DFT results

Crystal	Space group	System	Functional	Result
tetragonal TiTaCu2Ge4	No. 99	-	LDA	DOS near E_F (about ±0.4 eV) 0.256 states/eV per atom
rhombohedral Co3Cu2Al2 (11-20)	No. 160	slab thickness = 6.5 Å	PBEsol	E_surf 1.74 J/m^2
tetragonal ordered Cs0.5Rb0.5CaBi	No. 99	neutral Ca-site vacancy, 24-atom simulation cell, with respect to the elemental phases	PET-OMat-S (machine-learned potential)	formation energy 3.00 eV
LaRhGa	P4/nmm	-	r2SCAN	E_form -0.84 eV atom⁻¹